diffusion of the interstitial H along the (113) twin boundary in C54 TiSi2 (with a the shortest axis and c the longest) was studied in DFT (PBEsol) (remark: not checked against measurements), where its point-defect segregation energy from bulk TiSi2 (negative if exothermic) equals -0.59 eV.